AgAl2In3Se8 [P-4, no. 81] was studied in r2SCAN, where its bulk modulus equals 33 GPa. Within LDA, Zn replacing Ni (ZnNi) (next to 3 Ga, 1 La, 3 Ni and 3 Y) in Ga2LaNi4Y [P-6m2, no. 187] (1 in 16) (remark: doubtful: it includes the strain energy of another functional's geometry) is found to have a substitution energy of 0.26 eV. Hf2NiSi2 [C2/m, no. 12] was studied in HSE06, where its density of states within about 0.2 eV of the Fermi level equals 0.395 states/eV per atom. F replacing O (FO) (next to 4 Sn) in a sheet of CuO4Sn3 (1 in 16) was studied in HSE06 (remark: doubtful), where its work function equals 4.64 eV. A neutral vacancy on the S sublattice (VS) (site 1 of 7) in HfS7SeZr3 [P3m1, no. 156] (36-atom cell) was studied in PBE0-1/3 (remark: doubtful), where its net spin moment of the cell equals 0.500 μB and its largest spin moment on one atom equals 0.097 μB. A 2D sheet of HfPtS3Se was studied in HSEsol (remark: doubtful), where its ionization energy equals 6.64 eV. Within r2SCAN+D3(BJ), S replacing O (SO) (site 2 of 2) in scandium orthoaluminate perovskite [Pnma, no. 62] (1 in 24) (remark: doubtful: the cell isn't fully relaxed) is found to have a calculated widest gap near the Fermi level of 4.500 eV and a calculated gap between filled and empty levels of 4.500 eV. The (110) face of Al2MoRu3 [P4/mmm, no. 123] (8.4 Å film) was studied in HSE06, where its density of states within about 0.2 eV of the Fermi level equals 0.372 states/eV per atom. Within HSE06, ZnSnWO6 [P-31c] is found to have a calculated band gap of 3.80 eV. Within rSCAN, SiSe2 [P-4m2] (remark: doubtful) is found to have a hole mass (harmonic mean over directions) of 0.725 m_e. Within HSE06, the (010) face of Ca2CoO6Te [P2_1/c, no. 14] (8.4 Å film) is found to have an electron affinity of 4.76 eV. A neutral W vacancy (site 1 of 2) in TiTaW2Co12 [Amm2] (32-atom cell) was studied in r2SCAN, where its mean outward shift of the defect site's first shell of neighbours equals -0.086 Å and its largest shift of a host atom equals 0.098 Å. Cs replacing Ba (CsBa) (6-fold site) in Ba3O6Se [R-3, no. 148] (1 in 9) was studied in r2SCAN, where its net spin moment of the cell equals 1 μB and its largest spin moment on one atom equals 0.088 μB. Within HISS, potassium hexafluoroarsenate(V) [C2/m, no. 12] is found to have a calculated smallest direct gap of 9.617 eV. SrNiSe2 [Cmcm] was studied in r2SCAN, where its lattice constant a equals 6.921 Å, its lattice constant b equals 10.54 Å, its lattice constant c equals 5.377 Å, its density equals 5.153 g/cm³, its mean distance to the nearest neighbour equals 2.541 Å and its mean distance from Ni to its 4 nearest neighbours equals 2.351 Å. CdMg2S3 [Fdd2, no. 43] was studied in HSE06, where its calculated band gap equals 3.57 eV.